Calculated properties

r2SCAN on r2SCAN+rVV10 geometries gives a surface W atom (bonded to H and 10 W; level with the adsorbate-free surface's top heavy atom; one of 3 alike) beside reacted H2Se (split into Se (on W) and 2 × H (on W)) on bare W(110) (coverage 0.88 per nm²) (remark: other products may be lower) a Bader charge of W (ground state) of 0.14 e, a Bader charge of W (with the core hole, counting its charge) of -0.45 e and a range of the initial-state W 4f7/2 shifts over the like atoms (highest less lowest) of 0.07 eV.